First-principles data

Within BEEF-vdW on rev-vdW-DF2 geometries, an ordered monolayer of the phosphonic acid C10H6F17O3P (R-PO(OH)2 → RPO3H* + ½ H2, R = 1H,1H,2H,2H-perfluorodecyl) on clean W(110) single-crystal surface (3.54 molecules per nm², 1 per cell) (remark: not checked against measurements) is found to have a SAM formation energy per molecule vs the unfunctionalized surface and gas-phase precursor (negative if exothermic) of -3.13 eV and a work function of the surface without the monolayer of 5.05 eV.
polar orthorhombic (Pca21) ZrO2 with Mg on 3.12% of the cation sites and compensating vacancies on 1.56% of the O sites ((001) film at +1% biaxial strain, one quasi-random Zr31MgO63 cell) was studied in GGA-PBEsol (remark: not checked against measurements), where its unit-cell parameter a equals 5.300 Å, its lattice constant b equals 5.099 Å and its lattice constant c equals 5.050 Å.
the gas-phase electron–RuOCl2 collision process yielding the RuOCl⁺ fragment ion, a neutral Cl atom and 2 free electrons was studied in B2GP-PLYP-D3(BJ)//ωB97X-D3(BJ) (remark: not checked against measurements; a ground state's spin is unsure), where its thermodynamic energy threshold E_thr at 0 K equals 12.55 eV.
Within HSE, F on O's site next to a vacancy of Ga in beta-Ga2O3 (C2/m) (charge +1, spin 3/2, on the Ga site with 4 O at a mean 1.84 Å and the O site with 3 Ga at a mean 1.91 Å, about Cs symmetry, nucleus: Ga with 6 O at 1.93 to 2.07 Å, 1.99 Å from the atom with the most spin, mean of 2 alike) (remark: the ground state is unsure; the isotropic part lacks core polarization) is found to have an isotropic hf interaction constant a of ⁶⁹Ga of -23.5 MHz and an axial hyperfine coupling constant b of ⁶⁹Ga (with A∥ = a + 2b) of -0.24 MHz.
Within r²SCAN, a Zn atom (neighbours O at 1.93, 2.02, 2.02 and 2.03 Å; nearest metal In at 2.94 Å; 2.39 Å from the defect) at an O vacancy (charge +2; the missing O was bonded to 2 Ga and 1 Zn; nearest metals Ga at 2.3 Å, Zn at 2.4 Å, Ga at 2.4 Å, Ga at 3.1 Å and In at 3.5 Å) in amorphous InGaZnO4 (a-InGaZnO4) (remark: such values missed their lab check; a learned potential made the glass) is found to have a ⁶⁷Zn C_Q of 36.5 MHz and an EFG asymmetry parameter η of 0.24.
Within r2SCAN+rVV10, an adsorbed tin cluster of 3 atoms on the clean Ta-terminated θ-TaN(0001) surface (lowest form found, unreacted with the surface) (remark: this method missed its lab check; the program warned about an electronic state; the slab's magnetism may be an artefact; a cluster changed between flat and heaped in this method) is found to have an energy per atom to break the cluster up completely into isolated adatoms on the surface of 0.18 eV, an energy cost of splitting off one atom as an isolated adatom of 0.24 eV and a binding energy per atom relative to free atoms (positive = bound) of 4.92 eV.
Within CCSD(T)//ωB97X-D3(BJ), the gas-phase dissociative electron attachment e⁻ + FeI(CO)2 → Fe(CO)2⁻ + I (remark: not checked against measurements; a ground state's spin is unsure) is found to have a thermodynamic energy threshold E_thr at 0 K of 1.96 eV.
Within r2SCAN-D4/SMD//B3LYP-D4, the splitting of the Ge–H bond in Ge(GeH3)(OH)2–H (a cluster mimicking Ge) by molecular water under aqueous conditions (3 further explicit waters, in pure water, associative path) (remark: this method missed its lab check; ωB97M-V's barriers for Ge and SiGe are far above those from measured etch rates) is found to have an effective activation Gibbs energy at 25 °C (maximum rise above the lowest preceding minimum, reactants included) of 117.2 kJ/mol and a log₁₀(k_TST/s⁻¹) per bond (pure H₂O, 25 °C) of -7.7.
Within r²SCAN, hcp Ti (10-11)[1-210] symmetric tilt grain boundary containing Cd (substituting for Ti 2.4 Å from the boundary plane, one solute atom per 0.78 nm²) (remark: this method missed its lab check) is found to have a dopant or impurity segregation energy, bulk Ti substitutional site as zero (negative if trapped) of 0.17 eV.
Within harmonic transition-state theory on rev-vdW-DF2, the surface dissociation step AlH(CH3)* + * → Al(CH3)* + H* on Al/Sc-terminated Al3Sc(111) (remark: this method missed its lab check on barriers; no saddle was found on the path) is found to have a log10 of the rate constant of the forward reaction in s⁻¹ at 200 °C of 9.5, a log10 of the rate constant of the forward reaction in s⁻¹ at 300 °C of 10.2, a log10 of the rate constant of the forward reaction in s⁻¹ at 400 °C of 10.8 and a log10(k_rev/s⁻¹) at 300 °C, per site at unit coverages of 9.6.
Within PBE0-D3(BJ)/SMD//B3LYP-D4 with no outer waters, the aqueous conversion of [BiF2(H2O)5]⁺ (distorted pentagonal bipyramidal, singlet) to [BiF2(H2O)3]⁺ (square pyramidal, singlet) (balanced by liquid water) (remark: not checked against measurements) is found to have a standard free energy change ΔG° at 25 °C of -3.9 kJ/mol.
Within PBE0-D3(BJ)/SMD//B3LYP-D4, the aqueous cleavage of the Ge-Si bond of GeH-Si at a corner of a ten-atom cage cut from silicon and capped with H, as on a (111) face, with Si elsewhere (a cluster model of SiGe) by HF (3 further explicit waters, etchant at 1 mol/L, direct path with no adduct) (remark: this method missed its lab check; ωB97M-V's barriers for Ge and SiGe are far above those from measured etch rates) is found to have an effective activation Gibbs energy at 25 °C (maximum rise above the lowest preceding minimum, reactants included) of 186.2 kJ/mol and a log10 k (Eyring, per bond, k in s⁻¹, 25 °C, 1 M etchant) of -19.8.
Oxygen substituting for fluorine in CaF2 (Fm-3m, #225) (in its lowest form at each charge) was studied in DD-r2SCAN (remark: not checked against measurements), where its elastic dipole P at charge -1, Fermi level at the valence band maximum, with Pij = P δij (positive for expansion of the host) equals 3.3 eV.
Within PBE0-D3(BJ)//ωB97X-D3(BJ), the gas-phase dissociative electron attachment e⁻ + WCl5(AsH3) → WCl4(AsH3)⁻ + Cl (remark: not checked against measurements) is found to have a thermodynamic energy threshold E_thr at 0 K of 0.58 eV.
Within rev-vdW-DF2//r2SCAN+rVV10, the reaction Mg* + 2 Cl* → Mg vacancy + MgCl2(g) at a top Mg atom (originally bonded to 5 Cl) on MgCl2 (10-14) (1.56 nm² cell) (remark: not checked against measurements) is found to have a ΔE_des of the etch product of 3.07 eV.
hexafluorobutadiene adsorbed on α-cristobalite SiO2(101) with 4.9 Si-CH3 per nm² (coverage 0.61 per nm², intact) was studied in rev-vdW-DF2//r2SCAN+rVV10 (remark: not checked against measurements; at best metastable, as a reacted form is lower in r2SCAN+rVV10), where its adsorption energy (negative if bound) equals -0.26 eV.
Within HSE, a vacancy on the titanium sublattice in rutile (TiO2) (charge -1, spin 1/2, about C1 symmetry, nucleus: O with 1 O at 1.30 Å and 2 Ti at 2.14 to 2.37 Å, 1.3 Å from the atom with the most spin) (remark: this charge is never the stable one; the state is in doubt) is found to have an atomic p spin population ρp (PAW sphere) of 0.319 electrons.
AlMe2Cl adsorbed on Si0.5Ge0.5(100)-(2×1), with one Cl on each dimer atom (coverage 0.82 per nm², intact) was studied in RPBE-D3//r2SCAN+rVV10 (remark: not checked against measurements; one random arrangement of the alloy; counts from the monomer, though the vapour can be largely dimers; at best metastable, as a reacted form is lower in r2SCAN+rVV10), where its adsorption energy (negative if bound) equals -0.30 eV.
Within HSE, regular Si-Si bond near the Si4O5N2/Si(001) interface (0.1 Å into the amorphous Si4O5N2 from interface 2, total charge 0, reaction: among the atoms of Si-Si + H2O, a step that breaks Si-Si and O-H and forms Si-H, Si-O and Si-H) (remark: one path at one site in one model; not checked against measurements) is found to have a relative energy of the initial state (zero: separated neutral site and H2O gas molecule) of 0.33 eV and a final-state energy, EFS, with the bare neutral site and H2O in the gas phase as the energy zero of 1.85 eV.
Within HSE, Cd on Zr's site in monoclinic ZrO2 (P21/c) (in its lowest form at each charge) (remark: not checked against measurements) is found to have a defect relaxation volume for q = 0 of 6.8 Å3, a dE_f/dε for biaxial strain in the (001) plane, tension positive, q = 0 of -164 meV/% and a slope of defect formation energy vs. axial tensile strain, uniaxial stress in the [100] direction, q = 0 of -73 meV/%.
Within rev-vdW-DF2, SiIOC(CH3)(CHC(CH3)(O)) on NiSi2(111), Si termination (remark: this method missed its lab check) is found to have a formation energy with gas-phase CH4, H2O, SiH4, HI and H2 molecules as reference of 2.32 eV.
MoF5 on Si-terminated h-MoSi2(10-11) was studied in r2SCAN+rVV10//rev-vdW-DF2 (remark: the same calculation in rev-vdW-DF2 missed its lab check; the surface itself rearranges), where its adsorption energy E_ads (negative = bound) equals -2.96 eV and its formation energy referenced to solid Mo and gas-phase HF and H2 equals -3.81 eV.
an As vacancy close to the interface between Al2O3 and the cation-terminated (001) surface of In0.5Ga0.5As (4.8 Å into the In0.5Ga0.5As from interface 2, the lower cation-terminated (001) face of In0.5Ga0.5As against Al2O3, at a site bonded to 2 Ga + 2 In, Fermi level at the VBM of In0.5Ga0.5As, against grey As) was studied in HSE (remark: one site in one model; the defect moves or rebonds away from this site; not converged with the cell's size; not checked against measurements), where its ΔEf, charge state -3 equals 5.73 eV.
Within r²SCAN, a Zn atom (bonded to 4 O; 3.77 Å from the defect) at interstitial H (charge -1; as H on metal; nearest metals Zn at 1.6 Å, In at 1.9 Å, Zn at 2.4 Å, Zn at 2.7 Å and In at 2.8 Å) in amorphous InZnO_x (In/Zn = 1/1) (remark: not checked against measurements; a learned potential made the glass; usually not the lowest form at this charge; without the cell's charged background, about 0.2 eV higher per unit of positive charge; with the core hole its sign may differ) is found to have an initial-state Zn 1s core-level binding energy shift relative to the Zn average in the defect-free film of 0.25 eV and a Zn 1s binding energy shift without final-state effects, relative to the same atom in the absence of the defect of 0.25 eV.